Imma Zn2SnO4(100) [spinel (110)] on Fm-3m HfO2(110), fit 2 by r2SCAN+rVV10 with HSE06 band edges → valence offset (film less substrate) 0.425 eV, conduction offset (film less substrate) -2.19 eV
Pnma Sb2Se3(100) on R-3m Ba3Nb2O8(01-12) by r2SCAN+rVV10 → work of separation 0.422 J/m², shortest distance across 2.23 Å, interface dipole 1.00 eV
rhombohedral Sb (0001) deposited on grossite CaAl4O7 (110), coincidence cell 2 by r2SCAN+rVV10 → shortest distance across 2.15 Å, interface dipole 0.800 eV
Dy on InAlP2(110) by r2SCAN with HSE06 band edges (remark: this method failed a lab check: a barrier's change between two contacts on one III–V crystal; this method failed a lab check: a barrier's change between two nitrides or other such compounds on Si or Ge; 4f levels left out) → electron barrier 0.650 eV, hole barrier 1.58 eV
cubic LaMg (100) deposited on tetragonal Sr2TiO4 (001) by r2SCAN+rVV10 (remark: this method failed a lab check: work of separation) → work of separation 1.79 J/m²
fcc Ni (111) deposited on cubic BP (110), coincidence cell 3 by r2SCAN+rVV10 (remark: this method failed a lab check: work of separation) → work of separation 3.22 J/m²
P-4m2 InGaAs2(100) [zincblende (110)] on I-42d CuAlSe2(101) by r2SCAN+rVV10 → work of separation 0.737 J/m², shortest distance across 2.46 Å, interface dipole -0.640 eV
TiO2 (101) [P4_2/mnm] deposited on orthorhombic MgB4 (001), coincidence cell 3 by r2SCAN+rVV10 → work of separation 2.34 J/m², shortest distance across 1.47 Å, interface dipole 1.04 eV
tetragonal WB by r2SCAN → formation energy -0.38 eV per atom; vs experiment: formation enthalpy = -71.1 kJ/mol (tetragonal, 298 K)
P-3m1 CaZn2P2(10-11) on C2/m As2Te3(001) by r2SCAN+rVV10 → work of separation 0.552 J/m², shortest distance across 3.22 Å, interface dipole -0.365 eV
cubic Y2O3 (110) deposited on cubic Si (110) by r2SCAN+rVV10 with HSE06 band edges → valence offset (film less substrate) -3.89 eV, conduction offset (film less substrate) 0.676 eV; vs experiment: the interface of Si with Y2O3: valence band offset = 1.6 eV (Si's edge is the higher, film, XPS), conduction band offset = 3.3 eV (Y2O3's edge is the higher, film, XPS)
I4/mmm Pt2Si(100) on Pna21 ZnSiN2(100) by r2SCAN+rVV10 with HSE06 band edges (remark: this method failed a lab check: a barrier's change between two metals on one substrate) → electron barrier 2.71 eV, hole barrier 2.17 eV